Computed values

Q: What does PET-MAD-S 1.6 (machine-learned potential) give for monoclinic ordered YPTe₀.₂₅Se₀.₇₅ in Cm, no. 8?
A: The polycrystalline transverse sound velocity is 2.876 km s⁻¹ and the Debye temperature ΘD from the average sound velocity is 338.0 K.

Task: estimate the PET-OMat-S (machine-learned potential) result for orthorhombic NbV₃Au₂ in Amm2, no. 38.
Answer: polycrystalline transverse sound velocity 1.977 km s⁻¹ and Debye temperature ΘD from the average sound velocity 265.6 K